First-principles data

chalcopyrite BeSiAs2 in #122, temperature: 300 by GGA-PBEsol -> rise in the lattice thermal conductivity in PBEsol at 300 K with one isotope of each element 0.8 %